DFT results

r2SCAN with HSE06 band edges run on monoclinic Sr2Bi2O2S3 [C2/m, no. 12], N_O finished: E(0/+3) - E_VBM = 0.21 eV, E_CBM - E(0/+3) = 1.86 eV, E(-1/0) - E_VBM = 0.56 eV, E_CBM - E(-1/0) = 1.51 eV
hybrid DFT (HSE06) run on monoclinic InSe [C2/m], Sb on Se's site finished: E(+1/+3) - E_VBM = 0.12 eV, E_CBM - E(+1/+3) = 1.45 eV, E(-1/+1) - E_VBM = 0.42 eV, E_CBM - E(-1/+1) = 1.16 eV
r2SCAN with HSE06 band edges run on cubic NbRhGe [F-43m, no. 216], P_Ge (remark: further charges may be stable) finished: E(0/+1) - E_VBM = 1.34 eV, E_CBM - E(0/+1) = 0.00 eV
hybrid DFT (HSE06) run on ZnAlAsSe [R3m], interstitial H finished: E(-1/+1) - E_VBM = 1.45 eV, E_CBM - E(-1/+1) = 0.96 eV